Ti3Si [I-4]
functional: r²SCAN
remark: metallic, and in good metals electrons carry most of the heat
Pugh's ratio B/G: 1.99
longitudinal acoustic velocity: 7.04 km/s
transverse sound velocity: 3.86 km/s
average sound speed v_avg: 4.31 km/s
Debye temperature: 506 K
lower limit of lattice thermal conductivity: 1.3 W m-1 K-1

CaAu2Al5 [Immm]
functional: r²SCAN
remark: metallic, and in good metals electrons carry most of the heat
Pugh's ratio B/G: 1.91
longitudinal acoustic velocity: 5.03 km/s
transverse sound velocity: 2.79 km/s
average sound speed v_avg: 3.11 km/s
Debye temperature: 348 K
lower limit of lattice thermal conductivity: 0.83 W m-1 K-1

Ba₈RhPt₂Au [P2/m]
functional: r²SCAN
remark: metallic, and in good metals electrons carry most of the heat
Pugh's ratio B/G: 2.31
longitudinal acoustic velocity: 2.54 km/s
transverse sound velocity: 1.33 km/s
average sound speed v_avg: 1.49 km/s
Debye temperature: 125 K
lower limit of lattice thermal conductivity: 0.23 W m-1 K-1

Ag₂SeO₄ [Fddd]
functional: r²SCAN
Pugh's ratio B/G: 8.09
longitudinal acoustic velocity: 3.58 km/s
transverse sound velocity: 1.17 km/s
average sound speed v_avg: 1.33 km/s
Debye temperature: 161 K
lower limit of lattice thermal conductivity: 0.55 W m-1 K-1

Sc₄Cu₂ZnAl [R3̄m]
functional: r²SCAN
remark: metallic, and in good metals electrons carry most of the heat
Pugh's ratio B/G: 2.07
longitudinal acoustic velocity: 5.61 km/s
transverse sound velocity: 3.04 km/s
average sound speed v_avg: 3.39 km/s
Debye temperature: 385 K
lower limit of lattice thermal conductivity: 0.95 W m-1 K-1

α-MnAs [P6₃/mmc]
functional: r²SCAN
remark: metallic, and in good metals electrons carry most of the heat
Pugh's ratio B/G: 1.58
longitudinal acoustic velocity: 4.56 km/s
transverse sound velocity: 2.67 km/s
average sound speed v_avg: 2.97 km/s
Debye temperature: 341 K
lower limit of lattice thermal conductivity: 0.82 W m-1 K-1

SbH₃SO₄F₆ [P1̄]
functional: r2SCAN+rVV10
Pugh's ratio B/G: 1.69
longitudinal acoustic velocity: 2.91 km/s
transverse sound velocity: 1.67 km/s
average sound speed v_avg: 1.86 km/s
Debye temperature: 245 K
lower limit of lattice thermal conductivity: 0.68 W m-1 K-1

V₂SiO₇ [P6₃/m]
functional: r²SCAN
Pugh's ratio B/G: 1.08
longitudinal acoustic velocity: 5.80 km/s
transverse sound velocity: 3.73 km/s
average sound speed v_avg: 4.10 km/s
Debye temperature: 498 K
lower limit of lattice thermal conductivity: 1.2 W m-1 K-1

Pt4SiB [C2/m]
functional: r²SCAN
remark: metallic, and in good metals electrons carry most of the heat
Pugh's ratio B/G: 4.18
longitudinal acoustic velocity: 4.46 km/s
transverse sound velocity: 1.90 km/s
average sound speed v_avg: 2.14 km/s
Debye temperature: 264 K
lower limit of lattice thermal conductivity: 0.78 W m-1 K-1

RbB3O5 [P212121]
functional: r²SCAN
Pugh's ratio B/G: 1.35
longitudinal acoustic velocity: 4.13 km/s
transverse sound velocity: 2.52 km/s
average sound speed v_avg: 2.78 km/s
Debye temperature: 357 K
lower limit of lattice thermal conductivity: 0.95 W m-1 K-1

Sr2Ag4Ga3Sn [P-4m2]
functional: r²SCAN
remark: metallic, and in good metals electrons carry most of the heat
Pugh's ratio B/G: 2.70
longitudinal acoustic velocity: 3.64 km/s
transverse sound velocity: 1.81 km/s
average sound speed v_avg: 2.04 km/s
Debye temperature: 214 K
lower limit of lattice thermal conductivity: 0.50 W m-1 K-1

Ba₅Sb₂OSe [P4/mmm]
functional: r2SCAN+rVV10
Pugh's ratio B/G: 1.71
longitudinal acoustic velocity: 3.63 km/s
transverse sound velocity: 2.08 km/s
average sound speed v_avg: 2.31 km/s
Debye temperature: 207 K
lower limit of lattice thermal conductivity: 0.39 W m-1 K-1